First-principles data

crystal & symmetry & case & functional & density of states within about 0.2 eV of the Fermi level [states/eV per atom] \\
\hline
Sc$_{4}$Zr$_{2}$Al$_{2}$SiC & I4/mmm & uniaxial strain ε = -1.2% along [100] & MGGAC & 0.429 \\
VNbCN & C2/m & - & LDA & 0.393 \\